Calculated properties

## h-BN, (Al(B) + V(B)) complex
PBE0 results
remark: v_B can rearrange into a lower defect
complex binding energy ((Al(B)–V(B))^{-1} formed from Al(B)^{0} + V(B)^{-1}, positive = bound): 1.42 eV

## alpha-quartz SiO2, (Hf(Si) + V(Si)) complex
HSE06 hybrid DFT results
remark: Hf_Si–v_Si can rearrange into a lower defect
complex binding energy ((Hf(Si)–V(Si))^{0} formed from Hf(Si)^{0} + V(Si)^{0}, positive = bound): 2.41 eV

## HfSiO4 (space group I4_1/amd), (V(Hf) + H(i)) complex
HSE06 hybrid DFT results
remark: v_Hf(-4) may not be converged
complex binding energy ((V(Hf)–H(i))^{-3} formed from V(Hf)^{-4} + H(i)^{+1}, positive = bound): 3.14 eV

## cubic Y2O3, (Si(Y) + O(i)) complex
HSE06 hybrid DFT results
remark: the host may rearrange around Si_Y–O_i(+3)
complex binding energy ((Si(Y)–O(i))^{+3} formed from Si(Y)^{+2} + O(i)^{+1}, positive = bound): 0.67 eV

## β-Si3N4, (Al(Si) + V(N)) complex
HSE06 hybrid DFT results
complex binding energy ((Al(Si)–V(N))^{+2} formed from Al(Si)^{-1} + V(N)^{+3}, positive = bound): 2.25 eV
complex binding energy ((Al(Si)–V(N))^{0} formed from Al(Si)^{-1} + V(N)^{+1}, positive = bound): 1.45 eV
complex binding energy ((Al(Si)–V(N))^{-1} formed from Al(Si)^{-1} + V(N)^{0}, positive = bound): 0.73 eV
complex binding energy ((Al(Si)–V(N))^{-2} formed from Al(Si)^{-1} + V(N)^{-1}, positive = bound): -0.19 eV

## C-type Sc2O3, (Al(Sc) + Mg(Sc)) complex
PBE0 results
complex binding energy ((Al(Sc)–Mg(Sc))^{0} formed from Al(Sc)^{0} + Mg(Sc)^{0}, positive = bound): 0.17 eV
complex binding energy ((Al(Sc)–Mg(Sc))^{-1} formed from Al(Sc)^{0} + Mg(Sc)^{-1}, positive = bound): -0.08 eV

## monoclinic ZrO2, (Sr(Zr) + F(i)) complex
r2SCAN meta-GGA results
remark: Sr_Zr–F_i can rearrange into a lower defect; F_i can rearrange into a lower defect
complex binding energy ((Sr(Zr)–F(i))^{-3} formed from Sr(Zr)^{-2} + F(i)^{-1}, positive = bound): 0.37 eV

## MgO (space group Fm-3m), N on O's site next to a vacancy of Mg
PBE0 results
remark: N_O–v_Mg can rearrange into a lower defect
complex binding energy ((N(O)–V(Mg))^{+1} formed from N(O)^{+1} + V(Mg)^{0}, positive = bound): 3.71 eV
complex binding energy ((N(O)–V(Mg))^{-1} formed from N(O)^{+1} + V(Mg)^{-2}, positive = bound): 1.50 eV
complex binding energy ((N(O)–V(Mg))^{-2} formed from N(O)^{0} + V(Mg)^{-2}, positive = bound): 0.31 eV
complex binding energy ((N(O)–V(Mg))^{-3} formed from N(O)^{-1} + V(Mg)^{-2}, positive = bound): -1.63 eV

## 4H-SiC, (S(C) + O(i)) complex
HSE06 hybrid DFT results
complex binding energy ((S(C)–O(i))^{0} formed from S(C)^{+2} + O(i)^{-2}, positive = bound): 2.06 eV

## 2H-WS2, (N(S) + V(W)) complex
r2SCAN meta-GGA results
complex binding energy ((N(S)–V(W))^{0} formed from N(S)^{0} + V(W)^{0}, positive = bound): -0.38 eV
complex binding energy ((N(S)–V(W))^{-1} formed from N(S)^{-1} + V(W)^{0}, positive = bound): -0.27 eV
complex binding energy ((N(S)–V(W))^{-2} formed from N(S)^{-1} + V(W)^{-1}, positive = bound): -0.62 eV

## w-AlN, (Be(Al) + V(Al)) complex
HSE06 hybrid DFT results
remark: Be_Al–v_Al(+2) can rearrange into a lower defect; the host may rearrange around Be_Al–v_Al(+2); Be_Al–v_Al can rearrange into a lower defect; v_Al can rearrange into a lower defect
complex binding energy ((Be(Al)–V(Al))^{+2} formed from Be(Al)^{0} + V(Al)^{+1} + h⁺, positive = bound): 2.01 eV

## beta-Ga2O3 (space group C2/m), Ca on Ga's site next to Zn on Ga's site
HSE06 hybrid DFT results
remark: the host may rearrange around Ca_Ga–Zn_Ga(+1)
complex binding energy (Fermi level at the host's own trapped hole's level, positive = bound): 0.03 eV

## InGaZnO4 (space group P2/m), (Mg(Zn) + W(In)) complex, chemically ordered alloy
HSE06 hybrid DFT results
remark: Mg_Zn–W_In(+3) may not be converged; W_In(+3) may not be converged
complex binding energy (p-type limit, E_F = E_v, positive = bound): 0.03 eV
complex binding energy (E_F = E_v + E_g/2, positive = bound): 0.03 eV

## sapphire (Al2O3), (C(Al) + Cl(O)) complex
HSE06 hybrid DFT results
remark: a lower state of C_Al–Cl_O(+3) may be missing; C_Al–Cl_O can rearrange into a lower defect
complex binding energy ((C(Al)–Cl(O))^{+3} formed from C(Al)^{+2} + Cl(O)^{+1}, positive = bound): 0.87 eV

## monoclinic HfO2, (S(O) + Ti(Hf)) complex
PBE0 results
complex binding energy ((S(O)–Ti(Hf))^{+4} formed from S(O)^{+4} + Ti(Hf)^{0}, positive = bound): 1.58 eV
complex binding energy ((S(O)–Ti(Hf))^{+2} formed from S(O)^{+2} + Ti(Hf)^{0}, positive = bound): 0.75 eV
complex binding energy ((S(O)–Ti(Hf))^{0} formed from S(O)^{0} + Ti(Hf)^{0}, positive = bound): 0.75 eV
complex binding energy ((S(O)–Ti(Hf))^{-1} formed from S(O)^{0} + Ti(Hf)^{-1}, positive = bound): 0.68 eV
complex binding energy ((S(O)–Ti(Hf))^{-2} formed from S(O)^{0} + Ti(Hf)^{-2}, positive = bound): 0.76 eV

## tetragonal rutile SnO2, (V(O) + H(i)) complex
r2SCAN meta-GGA results
complex binding energy ((V(O)–H(i))^{+3} formed from V(O)^{+2} + H(i)^{+1}, positive = bound): -0.61 eV